DFT results

zinc-blende InP (F-43m), Cd on In's site next to a vacancy of P, charge 0, atom: Cd with 3 P at 2.49 Å, part of the defect; HSE06 ΔSCF on r²SCAN geometries (remark: such values missed their lab check, which had only other elements; one k-point can split like atoms by about 0.3 eV); ΔEB(Cd 3d) relative to Cd_In (q = -1) 0.83 eV
zinc blende cadmium telluride (#216), Y on the Cd site (Y_Cd), charge +1, atom: Cd with 4 Te at 2.82 to 2.89 Å, 4.7 Å from the defect; HSE06 ΔSCF on r²SCAN geometries (remark: such values missed their lab check, which had only other elements); Cd 3d binding energy shift with respect to the pristine bulk 0.31 eV